Simulation summary

transition-state theory on r²SCAN+rVV10 predicts that the reaction O-H* + Ru(dmbd)(CO)3 → O-Ru(CO)3(dmbd·H)* (Ru(dmbd)(CO)3 = tricarbonyl(2,3-dimethylbutadiene)ruthenium) on hydroxylated wz-ZnO(0001) slab with a bridging OH surface density of 5.6 nm⁻² (cell footprint 1.08 nm², gas pressure set to 10 Pa) (remark: this method missed its lab check on sticking probabilities; a lower path may exist; a lower, reacted state exists; the polar slab has an unscreened field; the product can fall back, so it assumes a further step that takes 1 s; with estimated vibrations) has a common logarithm of the net per-site reaction rate in s⁻¹ at 150 °C, competition from other reactions ignored of -12.3, a common logarithm of the net per-site reaction rate in s⁻¹ at 250 °C, competition from other reactions ignored of -10.4, a common logarithm of the net per-site reaction rate in s⁻¹ at 350 °C, competition from other reactions ignored of -10.0 and a common logarithm of the net per-site reaction rate in s⁻¹ at 450 °C, competition from other reactions ignored of -10.9.
transition-state theory on optB88-vdW//r²SCAN+rVV10 predicts that the reaction Ru(tmm)(CO)3 → Ru(tmm)(CO)2* + CO* (Ru(tmm)(CO)3 = tricarbonyl(trimethylenemethane)ruthenium) at a full inhibitor layer of butylphosphonic acid (bound by BuPO3H2 → PC4H10O3* + ½ H2; 4.8 per nm²), less one molecule per cell, on pristine Pt(111) (cell footprint 1.67 nm², gas pressure set to 10 Pa) (remark: not checked against measurements; from a constrained structure, not a true saddle; the reference layer relaxed to a lower form; the top may be a constrained point on the way into the layer; with estimated vibrations) has a common logarithm of the net per-site reaction rate in s⁻¹ at 150 °C, competition from other reactions ignored of -18.1, a common logarithm of the net per-site reaction rate in s⁻¹ at 250 °C, competition from other reactions ignored of -15.0 and a common logarithm of the net per-site reaction rate in s⁻¹ at 350 °C, competition from other reactions ignored of -12.8.
transition-state theory on ωB97M-V//r²SCAN+rVV10 predicts that the reaction O-H* + HfCp(OMe)3 → O-Hf(C5H5)(OMe)2* + MeOH (HfCp(OMe)3 = (cyclopentadienyl)trimethoxohafnium) at a full inhibitor layer of bis(dimethylamino)dimethylsilane (bound by SiMe2(NMe2)2 + H* → SiC4H12N* + C2H7N; 1.7 per nm²) on a-HfO2 with a surface OH coverage of 6.7 per nm² (cell footprint 1.19 nm², gas pressure set to 10 Pa) (remark: not checked against measurements; from a constrained structure, not a true saddle; includes a rearrangement of the surface; one patch of a glass that a learned potential made; the top may be a constrained point on the way into the layer; with estimated vibrations) has a common logarithm of the net per-site reaction rate in s⁻¹ at 150 °C, competition from other reactions ignored of -4.5, a common logarithm of the net per-site reaction rate in s⁻¹ at 250 °C, competition from other reactions ignored of -4.9 and a common logarithm of the net per-site reaction rate in s⁻¹ at 350 °C, competition from other reactions ignored of -5.1.
transition-state theory on r²SCAN+rVV10 predicts that the reaction [C4H9O3P]* + HfCl4 → Cl* + [C4H9O3P]HfCl3* at a full inhibitor layer of butylphosphonic acid (bound by BuPO3H2 → PC4H10O3* + H*; 2.8 per nm²), less one molecule per cell, on wurtzite CoO(0001) with 5.7 bridging OH per nm² (a model of cobalt's native oxide) (1.40 nm² cell, gas at 10 Pa) (remark: not checked against measurements; from a constrained structure, not a true saddle; the product can fall back, so it assumes a further step that takes 1 s; with estimated vibrations) has a common logarithm of the net per-site reaction rate in s⁻¹ at 150 °C, competition from other reactions ignored of -9.1, a common logarithm of the net per-site reaction rate in s⁻¹ at 250 °C, competition from other reactions ignored of -7.1 and a common logarithm of the net per-site reaction rate in s⁻¹ at 350 °C, competition from other reactions ignored of -5.8.